the reaction Rh(EtCp)(chd)* + H* → Rh(chd)* + EtCpH* on Rh(211) (EtCpH: 1-ethylcyclopentadiene, chd: 1,3-cyclohexadiene) was studied in r2SCAN+rVV10//rev-vdW-DF2 (remark: this method puts whole depositions too far uphill; an adsorbate's ring lies on the surface, and has nearly left its metal; the slab's lower magnetic state isn't used), where its reaction energy (each species adsorbed separately) equals -1.30 eV.
Within r2SCAN+rVV10//rev-vdW-DF2, the surface reaction SiF₃_ads → SiF₂_ads + F_ads on tetragonal MoSi₂(110) terminated by both Mo and Si atoms (remark: not checked against measurements) is found to have a reaction energy (each species adsorbed separately) of 0.75 eV.
Within RPBE//rev-vdW-DF2, the SiH₃Cl* → SiH₃* + Cl* elementary reaction on Si-terminated PtSi ((011) facet, axes b < a < c) with an Pt precoverage of 17.7 per nm² (1.58 nm² cell) (remark: not checked against measurements; an adsorbed state may be short-lived; it may split as it lands; a bond is so stretched that an adsorbate may be little more than its pieces) is found to have a reaction energy (each species adsorbed separately) of -1.12 eV.
the reaction Ni(acac)2* → Ni(acac)* + acac* on Al-terminated Ni2Al3(10-11) (acac: acetylacetonate) was studied in optB88-vdW//rev-vdW-DF2 (remark: this method puts whole depositions too far uphill), where its reaction energy (each species adsorbed separately) equals -1.46 eV.
Within HSE06-D3(BJ)//r2SCAN+rVV10, the etch step (*N)(*O)2Si(NH2) + HF(g) + HF(g) → (*O)2SiF(NH2) + *NH + HF(g) (HF breaking the Si-N back bond, with a second HF as the proton's relay) on amorphous Si2N2O with 1.7 NH2, 3.4 OH and 3.4 NH per nm² (at the Si that starts bonded to O at 1.63, O at 1.64, N at 1.71 and N at 1.72 Å, whose 1.72 Å bond breaks, 1.18 nm² cell) (remark: not checked against measurements; its edge-sharing tetrahedra may be unusually reactive; one patch of a glass that a learned potential made; one site of one small amorphous model; the surface is metastable, as it has a lower form) is found to have a reaction energy (from the separated reactants to the separated products) of -0.43 eV, a reaction energy (from the separated reactants to the adsorbed products, before desorption) of -0.85 eV and a desorption energy of the gaseous product of 0.42 eV.
the fragmentation of adsorbed CH₃N(CH₃)CH₂CHN(CH₃)CH₃ into CH₃N(CH₃)CH₂CH and N(CH₃)₂ adspecies on Al-terminated NiAl(100) was studied in optB88-vdW//rev-vdW-DF2 (remark: not checked against measurements), where its reaction energy (each species adsorbed separately) equals -1.45 eV.
The reaction Hf-O + NH3 → Hf-NH2 + H-O of one molecule with one Hf-O bond in amorphous phase of Hf₂Si₂O₅N₂ (mean over 3 typical bonds) was studied in rev-vdW-DF2 on r2SCAN+rVV10 geometries (remark: the same calculation in r2SCAN+rVV10 missed its lab check on reaction energies; a learned potential made the glass; the search is unsure in glasses with a metal; at some sites the attacked bond doesn't fully break), where its reaction energy (from the free gas and the empty glass, negative if favourable) equals 1.27 eV.
the reaction Hf(MeCp)2* → Hf(cyclo[C(CH2)CHCHCHCH])(MeCp)* + H* on Si-terminated HfSi(210) (axes b < c < a) was studied in rev-vdW-DF2 (remark: this method puts whole depositions too far uphill; an adsorbate's ring lies on the surface, and has nearly left its metal), where its reaction energy (each species adsorbed separately) equals -0.23 eV.
the splitting of surface-bound SiCl₃CH₂CHCH₂ into surface-bound SiCl₂CH₂CHCH₂ and one chlorine adatom on the nickel/silicon-terminated (010) face of NiSi (b the shortest axis, c the longest) was studied in rev-vdW-DF2 (remark: not checked against measurements), where its reaction energy (each species adsorbed separately) equals -1.07 eV.
Within RPBE//rev-vdW-DF2, the reaction ScBr* → Sc* + Br* on Sc/Si-terminated ScSi(010) (axes c < a < b) (remark: this method puts whole depositions too far uphill) is found to have a reaction energy (each species adsorbed separately) of 0.49 eV.
The reaction Si-O + CH3OH → Si-OCH3 + H-O of one molecule with one Si-O bond in amorphous phase of La₂Si₂O₇ (lowest found in a search over such bonds) was studied in rev-vdW-DF2 on r2SCAN+rVV10 geometries (remark: the same calculation in r2SCAN+rVV10 missed its lab check on reaction energies; a learned potential made the glass; the search is unsure in glasses with a metal; includes a lasting rearrangement of the glass), where its reaction energy (from the free gas and the empty glass, negative if favourable) equals -0.62 eV.
the surface reaction N₂O* → NO* + N* over Ir(111) in the presence of 3.1 adsorbed acac groups per nm² (1.61 nm² cell, acac: acetylacetonate) was studied in r2SCAN+rVV10//rev-vdW-DF2 (remark: not checked against measurements; an adsorbed state may be short-lived; the layer rearranges into a lower form than its reference; the layer has a lower arrangement that the search missed; the search may have missed a lower arrangement of the layer), where its reaction energy (each species adsorbed separately) equals -0.73 eV.
The etch step *TaO + *Cl → TaOCl(g) (the Ta is an adatom, and takes Cl from the terrace) on Ta(110) with 4.9 Cl/nm² on the terrace (1.23 nm² cell) was studied in RPBE//r2SCAN+rVV10 (remark: not checked against measurements; its electronic state is in doubt; other bonds change too; the open-shell product is less sure), where its reaction energy (to the separated products) equals 3.78 eV, its desorption energy of the gaseous product equals 4.06 eV and its desorption energy of the gaseous product (from its lowest adsorbed form found) equals 4.20 eV.
the reaction Al(N(CH3)2)3* → Al(N(CH3)2)2* + N(CH3)2* on Al-terminated D023-ZrAl3(110) was studied in RPBE//rev-vdW-DF2 (remark: this method puts whole depositions too far uphill), where its reaction energy (each species adsorbed separately) equals -0.89 eV.
The etch step (*F)(*NH)AlF2 → the surface without it + AlF3(g) (AlF3 leaving; once the site has reacted with 3 HF) on clean AlN(101̄0) (0.93 nm² cell) was studied in HSE06-D3(BJ)//r2SCAN+rVV10 (remark: not checked against measurements; the initial surface has a lower form), where its reaction energy (to the separated products) equals 2.90 eV.
Within RPBE//rev-vdW-DF2, the reaction Si(CH3)2* → SiCH3* + CH3* on Al/Cu-terminated η2-CuAl(001) (axes b < c < a) (remark: not checked against measurements) is found to have a reaction energy (each species adsorbed separately) of -0.38 eV.